Computed values

Q: What does r²SCAN give for a (10-11) slab of BiMgO$_3$ in R3 (outermost layer a half layer of O, subsurface Bi and, on the other side, outermost layer a half layer of O, subsurface Mg)?
A: The mean surface energy is 0.94 J/m² and the mean tensile surface stress averaged over directions is 0.2 N/m.

Q: What does r2SCAN+rVV10 give for a (101) slab of Cs$_2$TlBr$_5$ in Pnma (outermost layer CsTlBr, subsurface Br)?
A: The outer atoms move out from slab middle (Cs) is -0.15 Å, the outer atoms move out from slab middle (Br) is -0.04 Å and the outer atoms move out from slab middle (Tl) is -1.71 Å.

Task: estimate the HSE06 result for a (10-10) slab of Ba$_4$Nb$_2$O$_9$ in P6$_3$/m (outermost layer 2 Ba (out of Ba$_2$Nb$_2$), subsurface 2 O, O, O, 2 Nb (out of Ba$_2$Nb$_2$) and 2 O, from the bulk band edges).
Answer: electron affinity -0.41 eV

Q: What does HSE06 give for Se-site Cl adjacent to W-site Ta in 2H-WSe$_2$ in P6$_3$/mmc (remark: shallow levels aren't counted)?
A: The only stable charge is 0 e.

Task: estimate the r²SCAN result for a (111) slab of B2 HoCd (outermost layer Ho, subsurface Cd).
Answer: work function 2.66 eV

Task: estimate the HSE06 result for O-site F in Ca$_2$TiSnSi$_2$O$_{10}$ in P-1 (Wyckoff position 2i (0.27, 0.39, 0.6)) (remark: further charges may be stable).
Answer: transition level above valence band (+1/0) 4.14 eV and transition level below conduction band (+1/0) 0.91 eV

Task: estimate the r²SCAN result for a (0001) slab of Ba$_3$Mn$_2$WO$_9$ in P-3m1 (outermost layer a half layer of Mn, subsurface BaO$_3$ and, on the other side, outermost layer a half layer of Mn, subsurface Ba).
Answer: mean surface energy 1.16 J/m² and mean tensile surface stress averaged over directions -0.7 N/m

Q: What does r²SCAN give for Pt migration by the interstitial mechanism in Cu2O in Pn-3m (cuprite, charge 0) (remark: The lowest form's or the saddle's largest moves, in the smaller cell and then in HSE06, add up to over 0.8 Å, so HSE06's value is less sure)?
A: The migration barrier (in all three dimensions) is 0.54 eV.